Simulation summary

We ran HSE12s on AuBiF4 (No. 141) and found that its electron effective mass is 1.66 m₀.
When Rb2NaTcO4 (No. 82) is calculated with r2SCAN+D3(BJ), the electron effective mass is 1.64 m₀.
When BaBi2O4 (No. 166) is calculated with r2SCAN+D3(BJ), the electron effective mass is 1.78 m₀.
We ran rVV10 on ScLuTe3 (Cmc21) (remark: doubtful) and found that its electron effective mass is 0.69 m₀.
We ran DFT-HSE06 on HgGa2PbBr4 (C2/m) and found that its electron effective mass is 0.36 m₀.
We ran DFT-r2SCAN on AlInGa4P4Sb2 (No. 1) and found that its electron effective mass is 0.23 m₀.
When In4AlGaP2Sb4 (No. 1) is calculated with DFT-HSE06, the electron effective mass is 0.06 m₀.
When CsAgH2I4 (I422) is calculated with MS0, the electron effective mass is 0.30 m₀.
We ran TASK on Ag2NbAsO6 (No. 2) (remark: doubtful) and found that its electron effective mass is 1.07 m₀.
We ran r2SCAN+D4+SOC on MgSiPAs (No. 24) and found that its electron effective mass is 0.34 m₀.
We ran DFT-PBEsol on ScMoN3 (No. 63) and found that its electron effective mass is 0.69 m₀.
When CaPb3Te2Br4 (Pm) is calculated with r2SCAN+rVV10, the electron effective mass is 0.40 m₀.
We ran DFT (LDA) on ordered AgBr0.2I0.8 (No. 139) (remark: doubtful) and found that its electron effective mass is 0.29 m₀.
We ran SCAN+rVV10 on PdO2 (No. 164) and found that its electron effective mass is 0.72 m₀.
We ran DFT-HSE06 on Al3Y2GaN6 (P-6m2) and found that its electron effective mass is 0.22 m₀.
When GaNbO4 (No. 216) is calculated with DFT-r2SCAN (remark: doubtful), the electron effective mass is 0.81 m₀.
We ran TASK on Ga2AlP2N (No. 8) and found that its electron effective mass is 0.20 m₀.
We ran DFT-PBEsol on ordered AlP0.4As0.6 (No. 119) (remark: doubtful) and found that its electron effective mass is 0.32 m₀.
When Zr2SnS2Se4 (No. 156) is calculated with TASK, the electron effective mass is 0.50 m₀.
We ran HSE06+D3(BJ) on Sn2GeS2Se4 (No. 156) and found that its electron effective mass is 0.40 m₀.
When Mg2SrS3 (No. 164) is calculated with DFT (LDA), the electron effective mass is 0.42 m₀.
We ran r2SCAN+D3(BJ) on Ba3GeS5 (No. 215) and found that its electron effective mass is 0.66 m₀.
When ZrTi2S5Se (No. 8) is calculated with DFT-r2SCAN (remark: doubtful: the gap is so narrow that the bands may be inverted), the electron effective mass is 0.66 m₀.
We ran r2SCAN+D3(BJ)-ATM on Rb2NbSeBr3F2 (No. 42) and found that its electron effective mass is 1.92 m₀.